{"compound": "trigonal Au3CuSn4", "space_group": "P-3m1", "method": "DFT (PBEsol)", "formation energy from the elements [eV per atom]": -0.2}
{"compound": "rhombohedral SbFeO3", "space_group": "R3m", "system": "+3% axial strain in the [1-100] direction", "method": "DFT-LDA", "average DOS within approximately ±0.2 eV of the Fermi level [states/eV per atom]": 0.679, "spin polarization near the Fermi level [%]": -69.37, "maximum atom-resolved spin moment [μ_B]": 2.168, "total energy per atom referenced to zero strain [meV per atom]": 4.701, "uniaxial stress (+ tensile, − compressive) [GPa]": 4.572}
{"compound": "Re2Mo2S5Se3", "system": "sheet", "method": "revPBE", "computed electronic band gap [eV]": 0.2}
{"compound": "monoclinic Sc2TaVAl2As2", "space_group": "Pm", "method": "DFT (PBEsol)", "computed electronic band gap [eV]": 0.0}
{"compound": "cubic Cr3Si", "space_group": "Pm-3n", "system": "-3.6% (111) biaxial strain", "method": "PET-OMAD-S (machine-learned potential)", "total energy per atom referenced to zero strain [meV per atom]": 48.16, "average in-plane normal stress (+ tensile, − compressive) [GPa]": -20.72}
{"compound": "cubic TiGa3N4", "space_group": "Pm-3m", "method": "SevenNet-0 (machine-learned potential)", "Hill shear modulus [GPa]": 110.1, "isotropic Young's modulus in the Voigt–Reuss–Hill (VRH) scheme [GPa]": 282.4, "elastic modulus C11 [GPa]": 342.3, "elastic modulus C12 [GPa]": 154.1, "elastic modulus C44 [GPa]": 122.2, "Voigt-Reuss-Hill Poisson ratio ν_VRH": 0.283}
{"compound": "VCoSi", "space_group": "F-43m", "system": "+2% biaxial strain in the (001) plane", "method": "HSEsol", "computed minimum vertical band gap [eV]": 1.709}
{"compound": "Zr5Al2C3", "space_group": "R-3m", "system": "-1.5% biaxial strain in the (0001) plane", "method": "DFT (PBEsol)", "atomic volume [Å³ per atom]": 16}
{"compound": "ScGaAl2N4", "space_group": "P3m1", "method": "SevenNet-0 (machine-learned potential)", "min. optical phonon freq. at Γ (imag. as negative) [1/cm]": 60.87}
{"compound": "SrSiCS", "system": "2D form", "method": "WC", "remark": "doubtful", "electron work function [eV]": 5.0}
{"compound": "monoclinic ordered Sn0.5Si0.5Pb4", "space_group": "Cm", "method": "DFT (PBEsol)", "⟨dNN⟩ (Pb site, 4-fold coordination) [Å]": 2.941}
{"compound": "tetragonal BaYAu2O5", "space_group": "P4/mmm", "method": "DFT (PBE)", "average DOS within approximately ±0.2 eV of the Fermi level [states/eV per atom]": 0.374}
{"compound": "ferberite (FeWO4)", "space_group": "P2/c", "system": "-0.8% axial strain in the [001] direction", "method": "DFT (PBE)", "longest O–neighbour distance in the first coordination sphere [Å]": 2.135, "mean lateral strain ε_lat [%]": 0.250}
{"compound": "monoclinic GeSi2O6", "space_group": "C2", "system": "+0.5% (100) biaxial strain", "method": "DFT (PBE)", "remark": "doubtful", "hole eff. mass (directional harmonic avg.) [m0]": 3.514}
{"compound": "rutile TiO2", "system": "+1.5% (100) biaxial strain", "expt.": "unstrained TiO2 (rutile, P42/mnm): highest zone-centre phonon = 826 cm⁻¹ (single crystal, B2g mode)", "method": "PET-MAD-S 1.6 (machine-learned potential)", "remark": "without LO-TO splitting", "highest Γ-point phonon frequency [1/cm]": 770}
{"compound": "monoclinic RuIr4Co3", "space_group": "P2", "method": "PET-OMat-S (machine-learned potential)", "Hill shear modulus [GPa]": 153.6, "isotropic Young's modulus in the Voigt–Reuss–Hill (VRH) scheme [GPa]": 375.1, "Voigt-Reuss-Hill Poisson ratio ν_VRH": 0.221, "longitudinal sound speed in the polycrystalline material [km s⁻¹]": 5.103, "vt (polycrystal) [km s⁻¹]": 3.053, "Debye temperature derived from elastic moduli [K]": 425.7}
{"compound": "tetragonal Y2CoGa8", "space_group": "P4/mmm", "system": "+2.4% (110) biaxial strain, out-of-plane dimension fixed", "method": "DFT-LDA", "average DOS within approximately ±0.4 eV of the Fermi level [states/eV per atom]": 0.349, "total energy per atom referenced to zero strain [meV per atom]": 13.08, "average in-plane normal stress (+ tensile, − compressive) [GPa]": 4.923}
{"compound": "hexagonal GaBi5", "space_group": "P-62m", "method": "MACE-MPA-0 (machine-learned potential)", "formation energy from the elements [eV per atom]": 0.1}
{"compound": "monoclinic FeZnCr4O8", "space_group": "Cm", "method": "DFT (r2SCAN)", "maximum atom-resolved spin moment [μ_B]": 3.590}
{"compound": "TaNbCN", "space_group": "P3m1", "system": "-1.2% biaxial strain in the (0001) plane", "method": "PET-OMAD-S (machine-learned potential)", "atomic volume [Å³ per atom]": 13}
{"compound": "hexagonal NbP", "space_group": "P-6m2", "method": "DFT (PBEsol)", "elastic modulus C13 [GPa]": 157.8, "elastic modulus C33 [GPa]": 414.1, "elastic modulus C44 [GPa]": 199.7, "Voigt-Reuss-Hill Poisson ratio ν_VRH": 0.249, "longitudinal sound speed in the polycrystalline material [km s⁻¹]": 7.387, "vt (polycrystal) [km s⁻¹]": 4.272}
{"compound": "HfZrMo4N6", "space_group": "P312", "method": "PET-OMAD-S (machine-learned potential)", "Hill shear modulus [GPa]": 179.1, "isotropic Young's modulus in the Voigt–Reuss–Hill (VRH) scheme [GPa]": 449.9, "elastic modulus C11 [GPa]": 462.5, "elastic modulus C12 [GPa]": 196.7, "elastic modulus C13 [GPa]": 201.7, "elastic modulus C33 [GPa]": 683.4}
{"compound": "orthorhombic HfSn2SiO8", "space_group": "Pmmm", "system": "+1% (001) biaxial strain", "method": "SevenNet-0 (machine-learned potential)", "atomic volume [Å³ per atom]": 12}
{"compound": "cubic LiAg3O2", "space_group": "Pn-3m", "method": "DFT-LDA", "average DOS within approximately ±0.4 eV of the Fermi level [states/eV per atom]": 0.530}